Calculated properties

According to DFT-LDA, a neutral Sb-on-In antisite (site 3 of 6) in In6Ga2As7Sb in Cm (48-atom cell, from the pure elements) (remark: doubtful: it includes the strain energy of another functional's geometry) has an energy of formation of 1.8 eV. At the HSE06 hybrid DFT level, a neutral Al vacancy in LaIrAl in Pnma (24-atom cell, from the pure elements) (remark: doubtful: it includes the strain energy of another functional's geometry) shows an energy of formation of 2.4 eV. At the HSE06 hybrid DFT level, a neutral oxygen monovacancy (site 2 of 4) in zinc tin trioxide in No. 30 (relative to the pure elements, supercell of 40 atoms) (remark: doubtful: it includes the strain energy of another functional's geometry) shows an energy of formation of 3.5 eV. At the HSE06 hybrid DFT level, a neutral beryllium monovacancy (site 2 of 3) in Be12Pd in No. 139 (Be-rich limit, 52-atom supercell) (remark: doubtful: it includes the strain energy of another functional's geometry) shows an energy of formation of 0.3 eV. At the HSE06 hybrid DFT level, a neutral oxygen monovacancy in MoOBr4 in No. 79 (relative to the pure elements, supercell of 30 atoms) (remark: doubtful: it includes the strain energy of another functional's geometry) shows an energy of formation of 2.5 eV. At the HSE06 hybrid DFT level, a neutral hafnium monovacancy in HfPtSe2Te2 in No. 164 (relative to the pure elements, supercell of 24 atoms) (remark: doubtful: it includes the strain energy of another functional's geometry) shows an energy of formation of 5.1 eV. According to HSE06 hybrid DFT, neutral helium in an interstitial position in Cr2Ru in No. 227 (Ru-rich limit, 24-atom supercell) (remark: doubtful: it includes the strain energy of another functional's geometry) has an energy of formation of 4.9 eV. According to rev-vdW-DF2, a neutral selenium monovacancy (site 5 of 5) in TaPt2SSe5 in No. 156 (relative to the pure elements, supercell of 36 atoms) (remark: doubtful: it includes the strain energy of another functional's geometry) has an energy of formation of 1.7 eV. At the HSE06 hybrid DFT level, a neutral platinum monovacancy (site 3 of 4) in Pt9Sn2Bi in No. 123 (relative to the pure elements, supercell of 24 atoms) (remark: doubtful: it includes the strain energy of another functional's geometry) shows an energy of formation of 1.0 eV. At the r²SCAN+D3(BJ) level, a neutral tellurium-on-sulfur antisite (site 3 of 3) in In2Ga2S3Te in No. 156 (relative to the pure elements, supercell of 32 atoms) shows an energy of formation of 0.6 eV. According to DFT (PBEsol), a neutral tin monovacancy (site 5 of 5) in Au6AgSn5 in No. 6 (relative to the pure elements, supercell of 24 atoms) has an energy of formation of 1.6 eV. According to DFT (PBEsol), a neutral tin monovacancy (site 2 of 2) in ordered Sn0.2Ge0.4Si0.4 in No. 44 (relative to the pure elements, supercell of 30 atoms) has an energy of formation of 2.4 eV. At the DFT (PBEsol) level, a neutral gallium monovacancy (14-fold site) in YGa3Al2 in No. 164 (relative to the pure elements, supercell of 36 atoms) (remark: doubtful) shows an energy of formation of 1.2 eV. At the PET-OMat-S (machine-learned potential) level, a neutral C interstitial in SrZnBi2 in I4/mmm (32-atom cell, from the pure elements) (remark: doubtful: it relaxed to a cell whose proportions differ from the given one's by over 8%) shows an energy of formation of 3.8 eV. According to SCAN, a neutral tin-on-lead antisite (site 1 of 2) in SnPbS2 in No. 47 (relative to the pure elements, supercell of 24 atoms) has an energy of formation of 0.5 eV. According to MACE-MPA-0 (machine-learned potential), a neutral iron-on-cobalt antisite in Hf2FeIr2CoGa2 in No. 115 (relative to the pure elements, supercell of 32 atoms) has an energy of formation of 0.4 eV.